Computed values

| Formula | Symmetry | Functional | Remark | net magnetic moment μ [μ_B/atom] |
|---|---|---|---|---|
| Cu3SnO5 | P1 | HSE06+D3 | - | 0.00 |
| Pa₅Se₄S | No. 166 | DFT-r2SCAN | - | 0.03 |
| VInO₃ | No. 62 | r2SCAN+U | the magnetic order is undecided | 0.00 |
| AgNbSiS4 | Pmma | r2SCAN+rVV10 | - | 0.00 |
| Sb₂Se₃ | No. 64 | SCAN | - | 0.00 |
| ZnGaPO | P21/c | r2SCAN+rVV10 | - | 0.00 |
| AgSi₃As₅ | No. 13 | r2SCAN+rVV10 | - | 0.00 |
| Rh2VO6 | P42/mnm | DFT-r2SCAN | - | 0.09 |
| Lu2Cd(NO3)8 | I-4 | DFT-HSE06 | - | 0.00 |
| PbZnCs₂ | No. 63 | DFT-r2SCAN | - | 0.00 |
| HfYGe₂N₅ | No. 156 | DFT-r2SCAN | - | 0.00 |
| Fr2RaSrBi2 | P-4m2 | r2SCAN+rVV10 | - | 0.00 |
| HfMnO₃ | No. 161 | r2SCAN+U | - | 0.00 |
| PdCu₃SbSe₅ | No. 19 | HSE06+D3 | - | 0.00 |
| Cu₄Y₃ErGe₄ | No. 6 | r2SCAN+rVV10 | 4f moments left out | 0.00 |
| WSnO₃ | No. 1 | r2SCAN+rVV10 | - | 0.00 |
| IrNiO₄ | No. 65 | DFT-r2SCAN | - | 0.00 |
| IrScO₄ | No. 109 | DFT-r2SCAN | - | 0.00 |
| Sc7N | R-3m | DFT-r2SCAN | the magnetic order is undecided | 0.00 |
| LuCoC | P4/nmm | DFT-r2SCAN | - | 0.74 |
| Ta₂Ag₂Se₅ | No. 11 | r2SCAN+rVV10 | - | 0.00 |
| ZnTe2O3F4 | Pmn21 | HSE06+D3 | - | 0.00 |
| IrFe₇Nb₈Sb₈ | No. 216 | DFT-r2SCAN | - | 0.00 |
| Co3In3P4 | Pmn21 | r2SCAN+rVV10 | the magnetic order is undecided | 0.02 |